Task: estimate the DFT-r2SCAN result for an O atom (bonded to 1 In and 2 Ga; 3.00 Å from the defect) at an O vacancy holding one H (charge +1; as H on metal; the missing O was bonded to 2 In, 1 Ga and 1 Zn; nearest metals Ga at 1.6 Å, Zn at 2.0 Å, In at 2.2 Å, In at 2.6 Å and Zn at 3.3 Å) in amorphous InGaZnO4 quenched at 3 K/ps (remark: such values missed their lab check; a learned potential made the glass).
Answer: quadrupole coupling C_Q of ¹⁷O 4.77 MHz and field-gradient asymmetry η 0.25

Task: estimate the DFT-r2SCAN result for the B-C pair (B_Si–C_Si) in 4H-silicon carbide [P6_3mc] (4H polytype, charge +1, C1 symmetry, atom: the defect's B, with 3 C as neighbours) (remark: the structure may be metastable in r2SCAN; the structure changed as it relaxed; further local modes may be missing).
Answer: single-atom (Einstein) wavenumber (stiffest axis, with all other atoms held) 756 cm-1, single-atom (Einstein) wavenumber (middle axis, with all other atoms held) 749 cm-1 and single-atom (Einstein) wavenumber (softest axis, with all other atoms held) 592 cm-1

Task: estimate the HSE06 on r2SCAN geometries result for an O atom (bonded to 1 Ga and 3 Zn; 2.96 Å from the defect) at interstitial H (charge +1; as a hydroxyl; nearest metals In at 2.5 Å, In at 2.6 Å, Zn at 2.7 Å, In at 2.8 Å and Zn at 2.8 Å) in non-crystalline In–Ga–Zn oxide with [In]:[Ga]:[Zn] = 1:1:2 (remark: such values missed their lab check; a learned potential made the glass).
Answer: quadrupole coupling C_Q of ¹⁷O 2.15 MHz

Task: estimate the PBE0-D3(BJ)//ωB97X-D3(BJ) result for the gas-phase dissociative ionization e⁻ + CoCl2(py) → CoCl2 + pyridine⁺ + 2 e⁻ (py: pyridine) (remark: not checked against measurements).
Answer: thermochemical threshold energy at 0 K 10.28 eV